First-principles data

## Cd2ZnCl6 (C2/m), -0.8% (010) biaxial strain
LDA results
remark: doubtful
hole mass (harmonic mean over directions): 1.587 m_e

## hexagonal diamond silicon, -0.5% (10-10) biaxial strain
LDA results
remark: doubtful: the gap is so narrow that the bands may be inverted
hole mass (harmonic mean over directions): 0.269 m_e
experimental value: unstrained Si (phase not stated): hole mass 0.56 m_e (4.2 K)

## GaAlAsP (Cm)
LDA results
hole mass (harmonic mean over directions): 0.211 m_e

## In3GaAl3P7 (R3m)
PBEsol results
hole mass (harmonic mean over directions): 0.287 m_e

## NaCrSe2 (C2/m)
mBJ results
remark: not the ground state
hole mass (harmonic mean over directions): 0.537 m_e
largest spin moment on one atom: 2.760 μB
experimental value: NaCrSe2 (R-3m): ordered moment 2.3 μB (for Cr, neutron diffraction)

## HfSiO4 (hafnium silicate) (F-43m), +1% (111) biaxial strain
PBE results
remark: doubtful
hole mass (harmonic mean over directions): 1.971 m_e

## MgSnO2 (P4mm)
rev-vdW-DF2 results
remark: doubtful
hole mass (harmonic mean over directions): 2.652 m_e

## TiSi2O6 (C2), +2% biaxial strain in the (100) plane
PBEsol results
hole mass (harmonic mean over directions): 2.487 m_e

## γ-silicon nitride
LDA results
remark: doubtful
hole mass (harmonic mean over directions): 0.776 m_e

## ScInO3 (R32), +1% (0001) biaxial strain
PBE results
remark: doubtful
hole mass (harmonic mean over directions): 1.528 m_e

## Ag5FBr4 (I4/mmm)
GFN1-xTB (tight binding) results
remark: doubtful
hole mass (harmonic mean over directions): 1.631 m_e

## Al3B5N8 (Pmm2), P = 2 GPa
rev-vdW-DF2 results
remark: doubtful
hole mass (harmonic mean over directions): 1.106 m_e

## Mg2TiGeO6 (R3), biaxially strained by +1% in the (0001) plane, cell otherwise fixed
BLYP results
hole mass (harmonic mean over directions): 1.786 m_e

## InGa5P6 (P3m1), [1-100], [11-20] shear strain component = +1.8%
r2SCAN results
hole mass (harmonic mean over directions): 0.341 m_e
energy relative to the unstrained cell: 1.165 meV/atom
shear stress: 0.939 GPa

## In3GaTe2S2 (P3m1)
optB88-vdW results
remark: doubtful: the gap is so narrow that the bands may be inverted
hole mass (harmonic mean over directions): 0.171 m_e

## InAlN2 (P3m1)
PBEsol results
hole mass (harmonic mean over directions): 0.400 m_e

## InGaAl2O6 (Cm)
PBE+D3(BJ) results
hole mass (harmonic mean over directions): 3.569 m_e

## Sc2O3 (scandium oxide) (R3m), uniaxially strained by +2.4% along [11-20]
r2SCAN results
hole mass (harmonic mean over directions): 1.013 m_e

## Rb2HfF6 (rubidium hexafluorohafnate) (P-3m1)
PBE results
remark: doubtful
hole mass (harmonic mean over directions): 8.314 m_e

## HgSb4 (P21/c)
PBE results
remark: doubtful: the gap is so narrow that the bands may be inverted
hole mass (harmonic mean over directions): 0.291 m_e

## CdZn2S3 (P3m1)
r2SCAN results
hole mass (harmonic mean over directions): 0.559 m_e

## TaVSe5 (Pm)
LDA results
remark: doubtful: the gap is so narrow that the bands may be inverted
hole mass (harmonic mean over directions): 1.492 m_e

## Sc3InN4 (C2/m), -1% (001) biaxial strain
PBE results
hole mass (harmonic mean over directions): 0.582 m_e
energy relative to the unstrained cell: 3.103 meV/atom
mean in-plane stress, positive in tension: -4.064 GPa

## In3Ga2AlN6 (Cm), uniaxially strained by -0.5% along [001]
LDA results
hole mass (harmonic mean over directions): 0.271 m_e